thermal atomic layer deposition of Mo on Mo(110) using MoBr4, O2 and NH3, pulsed in that order, doses: 10 Pa for 2 s then 100 Pa for 10 s then 100 Pa for 10 s, with 5 s purges; a mean-field microkinetic model on RPBE//rev-vdW-DF2 (worse than guessing on published processes) (remark: this model missed its lab check; saturation is unsure, as dense layers rebuild the surface; etching; that may be false, as this functional puts deposition too far uphill; etching may be this functional's error); net growth per cycle (GPC) of Mo at 400 °C -0.55 atoms/nm²